ωB97M-V/C-PCM//B3LYP-D4 run on HF2⁻-induced splitting of the Si–N bond of the water-solvated silicon nitride cluster Si(NHSiH3)(NH2)2-NH2, associative attack at 1 molar etchant, with 3 more water molecules included explicitly (remark: this method missed its lab check; ωB97M-V's Si-N barriers are far below those from measured etch rates) finished: effective activation Gibbs energy at 25 °C (maximum rise above the lowest preceding minimum, reactants included) = 47.4 kJ mol⁻¹, base-10 logarithm of the per-bond Eyring rate in s⁻¹ at 25 °C and an etchant concentration of 1 mol L⁻¹ = 4.5
ωB97M-V/C-PCM//B3LYP-D4 run on breaking of the silicon-silicon bond in Si(SiH3)F2-SiH3 (a molecular model of silicon) by HF under aqueous conditions, with 6 extra explicit water molecules and 1 M etchant, via an associative route other than the lowest route identified (remark: this method missed its lab check) finished: effective activation Gibbs energy at 25 °C (maximum rise above the lowest preceding minimum, reactants included) = 91.4 kJ mol⁻¹
ωB97M-V/C-PCM//B3LYP-D4 run on the aqueous cleavage of the Si-Si bond of SiF2-Si on an edge of a ten-atom cage cut from silicon and capped with H, as on a (100) face (a cluster model of silicon) by F⁻, 3 further explicit waters, etchant at 1 mol/L, associative path (remark: this method missed its lab check) finished: effective activation Gibbs energy at 25 °C (maximum rise above the lowest preceding minimum, reactants included) = 42.1 kJ mol⁻¹, base-10 logarithm of the per-bond Eyring rate in s⁻¹ at 25 °C and an etchant concentration of 1 mol L⁻¹ = 5.4
LC-ωPBE-D3(BJ)/SMD//B3LYP-D4 run on Si–O bond scission in Si(OSiH3)2F-OSiH3, a molecular model of SiO2, via acidic hydrolysis with H3O⁺ in water, associative attack at 1 molar etchant, with 3 more water molecules included explicitly (remark: this method missed its lab check; probably too high, as the hydronium must stay beside the bond) finished: effective activation Gibbs energy at 25 °C (maximum rise above the lowest preceding minimum, reactants included) = 102.6 kJ mol⁻¹, base-10 logarithm of the per-bond Eyring rate in s⁻¹ at 25 °C and an etchant concentration of 1 mol L⁻¹ = -5.2
ωB97M-V/C-PCM//B3LYP-D4 run on the aqueous cleavage of the Ge-Si bond of GeH(OH)2-SiH3 (a cluster model of SiGe) by water, 3 further explicit waters, in pure water, direct path with no adduct (remark: this method missed its lab check; ωB97M-V's barriers for Ge and SiGe are far above those from measured etch rates) finished: effective activation Gibbs energy at 25 °C (maximum rise above the lowest preceding minimum, reactants included) = 172.5 kJ mol⁻¹, log10 of the per-bond transition state theory rate in s⁻¹ at 25 °C in pure H2O = -17.4
LC-ωPBE-D3(BJ)/SMD//B3LYP-D4 run on the aqueous cleavage of the Ga-O bond of Ga(OH)2(H2O)-OZn(OH)(H2O)2 (a cluster model of an oxide of In, Ga, Zn or Sn, such as IGZO or ITO) by F⁻, 3 further explicit waters, etchant at 1 mol/L, a path on which the metal first binds the new group (remark: this method missed its lab check; the metal has fewer neighbors than in many solids, so may react far more easily than its film; the metal may hold too few waters; ωB97M-V's barriers on metals are below measured ones; forms with a further bridge, which can be much lower, were left out) finished: effective activation Gibbs energy at 25 °C (maximum rise above the lowest preceding minimum, reactants included) = 34.4 kJ mol⁻¹, base-10 logarithm of the per-bond Eyring rate in s⁻¹ at 25 °C and an etchant concentration of 1 mol L⁻¹ = 6.8
PBE0-D3(BJ)/SMD//B3LYP-D4 run on OH⁻-induced splitting of the Si–N bond of the water-solvated silicon nitride cluster Si(NHSiH3)2(NH2)-NHSiH3, associative attack at 1 molar etchant, with 3 more water molecules included explicitly (remark: this method missed its lab check; ωB97M-V's Si-N barriers are far below those from measured etch rates) finished: effective activation Gibbs energy at 25 °C (maximum rise above the lowest preceding minimum, reactants included) = 57.6 kJ mol⁻¹, base-10 logarithm of the per-bond Eyring rate in s⁻¹ at 25 °C and an etchant concentration of 1 mol L⁻¹ = 2.7
LC-ωPBE-D3(BJ)/SMD//B3LYP-D4 run on Si–Ge bond oxidation by H2O2 in aqueous solution for the Si(OSiH3)(GeH3)2-GeH3 cluster model of SiGe beneath its native oxide, multistep oxidation in 1 M etchant with 3 extra explicit solvent waters (remark: this method missed its lab check; ωB97M-V's barriers for Ge and SiGe are far above those from measured etch rates) finished: effective activation Gibbs energy at 25 °C (maximum rise above the lowest preceding minimum, reactants included) = 121.9 kJ mol⁻¹, base-10 logarithm of the per-bond Eyring rate in s⁻¹ at 25 °C and an etchant concentration of 1 mol L⁻¹ = -8.6